Simulation summary

Q: What does r2SCAN+rVV10 give for NaAgCaCl<sub>4</sub> (space group Imma, #74)?
A: The average QTAIM atomic volume of Na is 8.8 Å^3, the average QTAIM atomic volume of Ag is 24.3 Å^3, the average QTAIM atomic volume of Ca is 13.1 Å^3 and the average QTAIM atomic volume of Cl is 33.0 Å^3.

Task: estimate the DFT-r2SCAN result for La2Rh3PtGe4 (space group P-4m2).
Answer: average QTAIM atomic volume of La 20.7 Å^3, average QTAIM atomic volume of Rh 19.8 Å^3, average QTAIM atomic volume of Pt 22.2 Å^3 and average QTAIM atomic volume of Ge 16.2 Å^3

Task: estimate the r2SCAN+rVV10 result for Ba6Te3Se2S (space group C2/m).
Answer: average QTAIM atomic volume of Ba 29.1 Å^3, average QTAIM atomic volume of Te 53.9 Å^3, average QTAIM atomic volume of Se 44.6 Å^3 and average QTAIM atomic volume of S 40.8 Å^3

Q: What does DFT-r2SCAN give for BaSrCaWO<sub>6</sub> (space group Cm, #8)?
A: The average QTAIM atomic volume of Ba is 22.4 Å^3, the average QTAIM atomic volume of Sr is 17.3 Å^3, the average QTAIM atomic volume of Ca is 11.0 Å^3, the average QTAIM atomic volume of W is 8.5 Å^3 and the average QTAIM atomic volume of O is 14.1 Å^3.